## cubic Rh (space group Fm$\bar{3}$m), vacancy-assisted Be migration, substitutional on the Rh site, paired with V_Rh
PBEsol on r2SCAN geometries results
remark: the same calculation in r2SCAN missed its lab check on differences between solutes
diffusion activation energy at the equilibrium vacancy concentration: 3.51 eV
diffusion activation energy at constant vacancy concentration: 1.34 eV